Computed values

Within r2SCAN+rVV10, the (010) surface of α-Li2IrO3 (C2/m) (12.6 Å film) is found to have an electron affinity χ of 5.29 eV.